When NbSi₂ (P6₂22, hexagonal) (exactly stoichiometric) is calculated with r²SCAN + transition-state theory with r²SCAN vibrations (remark: this method missed its lab check on diffusion in compounds; a lower path may exist), the Arrhenius activation energy at 300 °C of the net-transport (not tracer) diffusivity of Nb (along c) is 6.08 eV, the log10 of the net-transport (not tracer) diffusivity of Nb in cm²/s at 100 °C (along c) is -82.0, the log10 of the net-transport (not tracer) diffusivity of Nb in cm²/s at 300 °C (along c) is -53.3, the log10 of the net-transport (not tracer) diffusivity of Nb in cm²/s at 400 °C (along c) is -45.3, the prefactor of the net-transport (not tracer) diffusivity of Nb (along c) is 2 cm²/s and the activation volume of the net-transport (not tracer) diffusivity of Nb (along c) is 1.19 atomic volumes.
We ran PBEsol + transition-state theory with r²SCAN vibrations on Al3Nb (I4/mmm) (0.2 at.% excess Al, D022 structure) (remark: the same calculation in r2SCAN missed its lab check on diffusion in compounds; leaves out a mechanism that could be faster; a lower path may exist) and found that its Arrhenius activation energy at 300 °C of the net-transport (not tracer) diffusivity of Nb (along c) is 5.73 eV, its log10 of the net-transport (not tracer) diffusivity of Nb in cm²/s at 100 °C (along c) is -77.3, its log10 of the net-transport (not tracer) diffusivity of Nb in cm²/s at 300 °C (along c) is -50.3 and its log10 of the net-transport (not tracer) diffusivity of Nb in cm²/s at 400 °C (along c) is -42.8.